{"compound": "Mg1 Ni1 Sc1", "space_group": "P4/mmm", "system": "(101) slab, 9.1 Å slab", "method": "HSEsol", "DOS near E_F (about ±0.2 eV) [states/eV per atom]": 0.542}
{"compound": "2H-VSe2", "space_group": "P63/mmc", "method": "LDA (VWN)", "DOS near E_F (about ±0.2 eV) [states/eV per atom]": 0.583, "spin polarization near E_F [%]": -40.87, "maximum local spin moment [μB]": 0.777}
{"compound": "Co2Pd2Ni5", "system": "(100) film, about 10 Å thick (on the ordered crystal's own axes)", "method": "DFT (r2SCAN)", "DOS near E_F (about ±0.2 eV) [states/eV per atom]": 1.014, "spin polarization near E_F [%]": -71.09, "maximum local spin moment [μB]": 2.231}
{"compound": "Al6 Sc2 Zr1", "space_group": "P6/mmm", "system": "(10-10) slab, 13.3 Å slab", "method": "hybrid DFT (HSE06)", "DOS near E_F (about ±0.2 eV) [states/eV per atom]": 0.348}
{"compound": "Nb1 P1 Ru1", "space_group": "Pnma", "system": "(001) slab, 7.1 Å slab", "method": "r²SCAN+D3(BJ)-ATM", "DOS near E_F (about ±0.2 eV) [states/eV per atom]": 0.748}
{"compound": "Mg1 Sc3 Zn1", "space_group": "Cmcm", "system": "(001) slab, 9.4 Å slab", "method": "DFT-PBEsol", "DOS near E_F (about ±0.2 eV) [states/eV per atom]": 1.299}
{"compound": "Bi2 Ga2 Sn1", "space_group": "I4/mmm", "system": "(101) slab, 7.5 Å slab", "method": "HISS", "remark": "doubtful", "DOS near E_F (about ±0.2 eV) [states/eV per atom]": 0.392}
{"compound": "In1 Ir1", "space_group": "C2/m", "system": "(010) slab, 4.4 Å slab", "method": "DFT (LDA)", "DOS near E_F (about ±0.2 eV) [states/eV per atom]": 0.900}
{"compound": "In1 Y2 Zn1", "system": "(110)-cut slab, roughly 8 angstroms thick", "method": "DFT (r2SCAN)", "remark": "doubtful", "DOS near E_F (about ±0.2 eV) [states/eV per atom]": 0.820}
{"compound": "In1 Sb1 Sn1", "space_group": "P3m1", "system": "(11-20) slab, 6.4 Å slab", "method": "rMS-RPBEl", "DOS near E_F (about ±0.2 eV) [states/eV per atom]": 0.298}
{"compound": "NiCu8", "space_group": "I4/mmm", "system": "(001) surface, 7.1 Å film", "method": "N12", "remark": "doubtful", "DOS near E_F (about ±0.2 eV) [states/eV per atom]": 0.341}
{"compound": "Mn5Co6Si", "space_group": "Immm", "system": "(001) surface, 17.8 Å film", "method": "DFT (r2SCAN)", "DOS near E_F (about ±0.2 eV) [states/eV per atom]": 0.621, "spin polarization near E_F [%]": 54.30, "maximum local spin moment [μB]": 3.705}
{"compound": "L12 VRh3", "system": "(111) slab, 4.3 Å slab", "method": "MVS", "DOS near E_F (about ±0.2 eV) [states/eV per atom]": 1.277}
{"compound": "Pt8 Ru1", "space_group": "I4/mmm", "method": "GAM", "DOS near E_F (about ±0.2 eV) [states/eV per atom]": 1.961}
{"compound": "Co2 Ni2 Ru1", "space_group": "C2/m", "method": "AM05", "DOS near E_F (about ±0.2 eV) [states/eV per atom]": 1.432, "spin polarization near E_F [%]": -20.56, "maximum local spin moment [μB]": 1.429}
{"compound": "Fe1 Ni6", "space_group": "R-3", "system": "(11-20) slab, 9.8 Å slab", "method": "DFT (r2SCAN)", "DOS near E_F (about ±0.2 eV) [states/eV per atom]": 0.994, "spin polarization near E_F [%]": -69.90, "maximum local spin moment [μB]": 3.213}
{"compound": "Ge1 Pr1 Ti1", "space_group": "P4/nmm", "method": "mBEEF", "DOS near E_F (about ±0.2 eV) [states/eV per atom]": 1.118, "spin polarization near E_F [%]": 59.57, "maximum local spin moment [μB]": 2.365}
{"compound": "Ir3Co4", "space_group": "R-3m", "system": "(11-20) surface, 6.6 Å film", "method": "DFT (r2SCAN)", "remark": "doubtful", "DOS near E_F (about ±0.2 eV) [states/eV per atom]": 0.907, "spin polarization near E_F [%]": -43.20}
{"compound": "Ba1 Co1 La2", "space_group": "P-3m1", "system": "(10-10) slab, 10.5 Å slab", "method": "hybrid DFT (HSE06)", "DOS near E_F (about ±0.2 eV) [states/eV per atom]": 0.853}
{"compound": "Ga2 La1 Pd1 Si1", "space_group": "Imm2", "system": "(100) slab, 6.3 Å slab", "method": "r²SCAN+SOC", "DOS near E_F (about ±0.2 eV) [states/eV per atom]": 0.623}
{"compound": "Rh1 Ru1 Ti1 Zn1", "space_group": "P4mm", "system": "(110) slab, 8.6 Å slab", "method": "DFT-PBEsol", "DOS near E_F (about ±0.2 eV) [states/eV per atom]": 0.647}
{"compound": "Al2 Ni1", "space_group": "Immm", "system": "(100) slab, 7.8 Å slab", "method": "TM", "DOS near E_F (about ±0.2 eV) [states/eV per atom]": 0.319}
{"compound": "Hf2 S1 Se5 Ta1", "space_group": "Cm", "system": "2D sheet, number of layers: 2", "method": "r²SCAN+D3(BJ)", "DOS near E_F (about ±0.2 eV) [states/eV per atom]": 0.314}
{"compound": "Ge3Te4", "space_group": "R-3m", "system": "sheet, 1 layer", "method": "rVV10", "remark": "doubtful", "DOS near E_F (about ±0.2 eV) [states/eV per atom]": 0.690}
{"compound": "Ga4 Pt1 Ru3", "space_group": "R-3m", "method": "vdW-DF2", "DOS near E_F (about ±0.2 eV) [states/eV per atom]": 0.310}
{"compound": "Mg2 Sr3", "space_group": "P4/mmm", "system": "(110) slab, 11.8 Å slab", "method": "MS-PBEl", "DOS near E_F (about ±0.2 eV) [states/eV per atom]": 1.048}
{"compound": "Ge1 Hf1 Ta1", "space_group": "I4/mmm", "system": "(100) slab, 7.7 Å slab", "method": "DFT (r2SCAN)", "DOS near E_F (about ±0.2 eV) [states/eV per atom]": 0.879}
{"compound": "Pd2 Te1", "space_group": "I4/mmm", "system": "(001) slab, 16.5 Å slab", "method": "rev-vdW-DF2", "DOS near E_F (about ±0.2 eV) [states/eV per atom]": 0.564}
{"compound": "IrAu8", "space_group": "I4/mmm", "system": "(110) surface, 6.1 Å film", "method": "r²SCAN+SOC", "DOS near E_F (about ±0.2 eV) [states/eV per atom]": 0.583}
{"compound": "Ba2 Ni1 O4", "space_group": "I4/mmm", "method": "HISS", "remark": "doubtful: the average over energy may be far from the value at the Fermi level itself, and can even change the other way", "DOS near E_F (about ±0.2 eV) [states/eV per atom]": 0.155}
{"compound": "ScNiAl2", "space_group": "Cmcm", "system": "(001) surface, 16.6 Å film", "method": "DFT-PBEsol", "DOS near E_F (about ±0.2 eV) [states/eV per atom]": 0.559}
{"compound": "dihafnium silicide", "system": "(10-10)-cut slab, ~12 Å thick, outermost Hf replaced by Ta", "method": "DFT-PBEsol", "DOS near E_F (about ±0.2 eV) [states/eV per atom]": 0.823}